Simulation summary

When CH3NN on Pt(111) is calculated with rev-vdW-DF2, the d_min(N–Pt), adsorbate N to surface Pt is 1.98 Å, the adsorbate C–H bond length is 1.10 Å, the adsorbate C–N bond length is 1.47 Å and the d_N–N of the adsorbed species is 1.23 Å.